Calculated properties

GGA-PBE predicts that ordered GaP₀.₅As₀.₅ (space group P-4m2, no. 115) (remark: without LO-TO splitting) has a highest-frequency Γ mode without LO–TO splitting of 350 cm^-1.

MACE-MPA-0 (machine-learned potential) gives Ge₃O₈Zr (space group C222, no. 21) a heat of formation of -2.11 eV/atom.

r²SCAN gives C₂MoSi (space group P3m1, no. 156) (+3% equibiaxial strain in (10-10), other strain components zero) a lowest optical phonon frequency at Γ (imaginary shown as negative) of 169.4 cm^-1.

PET-OMat-S (machine-learned potential) gives ordered In₀.₈₇₅Al₀.₁₂₅P₀.₃₇₅Sb₀.₆₂₅ (space group P3m1, no. 156) an elastic tensor component C44 of 16.82 GPa.

GGA-PBEsol gives ordered AlAs₀.₅Sb₀.₅ (space group P-4m2, no. 115) a θD from elastic constants of 322.1 K.

LDA gives GaS₂Se₂V (space group P2/m, no. 10) a near-Fermi-level density of states (DOS, window half-width ≈ 0.2 eV) of 0.578 states/eV per atom and a largest atomic spin magnetic moment of 0.000 μ_B.

GGA-PBEsol gives ordered Al₀.₆₂₅In₀.₁₂₅Ga₀.₂₅Sb₀.₂₅As₀.₇₅ (space group Pm, no. 6) (+2% [010] uniaxial strain) a directionally averaged hole effective mass (harmonic mean) of 0.306 m_e, a strain energy per atom of 2.709 meV atom⁻¹ and a uniaxial tensile stress (negative in compression) of 1.768 GPa.

mBJ gives cubic CaMnO₃ (at 2.5 GPa) a total magnetic moment per atom of 0.00 Bohr magnetons per atom.

GGA-PBE predicts that Ni₂PtSi₄Ti (space group Pm, no. 6) has a heat of formation of -0.43 eV/atom.

rev-vdW-DF2 predicts that AlBNP (space group P3m1) has a volume of 13.5 Å^3/atom.

GGA-PBE gives CrO₄V (space group Cmmm, no. 65) a cell length a of 6.360 Å, a b of 6.432 Å, a lattice constant c of 2.882 Å, a density ρ of 4.702 g/cm^3 and a ⟨dNN⟩ of 1.916 Å.

LDA predicts that GeS₄Sb₂ (space group I-4m2, no. 119) (remark: without LO-TO splitting) has a highest-frequency Γ mode without LO–TO splitting of 225 cm^-1.

GGA-PBEsol predicts that a nanosheet of ordered Sn₀.₇₅Ge₀.₂₅S₀.₂₅Se₁.₇₅ (remark: doubtful) has an electron affinity of 5.45 eV.

WC gives ordered Ge₀.₆₂₅Si₀.₃₇₅ (space group P3m1, no. 156) (remark: doubtful: it includes the strain energy of another functional's geometry) a heat of formation of 0.02 eV/atom.

r²SCAN gives vacancy-ordered double perovskite Cl₆Rb₂Ti (space group Fm-3m, no. 225) a bulk modulus of 16 GPa.

r²SCAN gives HfO₈Si₂Sn (space group P2/m, no. 10) (Pm-type order, 67% pairs of dissimilar atoms) a volume of 10.0 Å^3/atom.